1. amorphous indium zinc oxide with an atomic In:Zn ratio of 5:1, In atom (bonded to 5 O and 1 H; to 6 O without the defect; 2.27 Å from the defect) at interstitial H (charge -1; as H on metal; nearest metals In at 1.8 Å, In at 2.3 Å, In at 2.4 Å, In at 3.6 Å and In at 3.7 Å): HSE06 on r²SCAN geometries (remark: such values missed their lab check, which had only other elements; a learned potential made the glass; usually not the lowest form at this charge; includes a lasting rearrangement of the glass; the sign means little, as η is near 1) nuclear quadrupole interaction constant C_Q(¹¹⁵In) 162 MHz
2. monoclinic GaInO4Zn (P2/m, No. 10), hafnium-on-indium substitution paired with a missing gallium atom (Hf_{In}–V_{Ga}), ordered-cation cell, In site, coordination number 6 (O), d_avg = 2.19 Å, M = 1 μB (q = -1), M = 0 μB (q = -2): HSE06 + one-dimensional multiphonon theory (remark: the carrier changes its orbital on the way; from an extrapolated curve; near or past the s-wave limit, so it only shows fast capture; such values missed their lab check badly, and real capture can be far faster) direct NMP hole capture cross section, 300 K, charge state -2 4.8e-14 cm², direct NMP hole capture cross section, 150 K, charge state -2 6.9e-14 cm², direct NMP hole capture cross section, 450 K, charge state -2 4e-14 cm², direct multiphonon rate coefficient for hole capture at T = 300 K into the defect with initial charge q = -2 3.9e-07 cm³/s, activation energy of the hole capture cross section near 300 K for charge state -2 -0.01 eV
3. ferroelectric orthorhombic HfO2, arsenic-on-oxygen substitution (As_{O}), site 4a, local environment Hf: 3, O: 1, mean bond length at the site 2.21 Å: HSE06 (remark: an unsure finite-size correction; the host's gap may be too narrow; not checked against measurements) (7+/5+) level relative to the valence band maximum 1.87 eV, (7+/5+) level's depth below the conduction band minimum 4.23 eV
4. an extra Ta atom in amorphous Cu50Zr50, relaxed from the largest voids, mean over sites: r²SCAN (remark: not checked against measurements; a learned potential made the glass) dissolution energy relative to bulk Ta 1.21 eV, dissolution energy at the saddle point of the lowest-barrier hop, relative to bulk Ta 2.09 eV